Mg3ZnO4 [Pm-3m], (110) surface by r2SCAN → surface energy 1.61 J/m²
titanium iron aluminum silicide Ti4Fe16AlSi11 [I4/mmm, no. 139], (101) facet, spin polarization neglected by r2SCAN → surface energy 3.11 J/m²
bismuth manganese oxide BiMnO3 [Cc, no. 9], (310) facet by r2SCAN+rVV10 → surface energy 0.62 J/m²
B8 MnO(10-12) surface by r2SCAN+U → surface energy 1.15 J/m²
AlO(NO3) [F-43m, no. 216], (100) facet by r2SCAN → surface energy 0.09 J/m²
Zr4CrCo3As4 [Pm], (10-1) surface by PBEsol → surface energy 1.84 J/m²
Fe7Ge [C2/m], (130) surface by r2SCAN+rVV10 → surface energy 2.73 J/m²
BaMgSbBr [P4/nmm], (103) surface by r2SCAN → surface energy 0.34 J/m²
Al2GeS(001) surface [I-42d, no. 122] by r2SCAN → surface energy 0.98 J/m²
orthorhombic SrZrO3(101) surface [Pnma, no. 62] by r2SCAN → surface energy 1.26 J/m²
Zr2TaNb2Mn6Fe2Al2(001) surface [I-4, no. 82] by r2SCAN → surface energy 2.35 J/m²
Mn2Fe3Ge [P63/mmc], (11-20) surface by r2SCAN → surface energy 1.66 J/m²